1. ScInTe$_3$(01$\bar{1}$2) (#161): r2SCAN+rVV10 surface energy 0.39 J m⁻²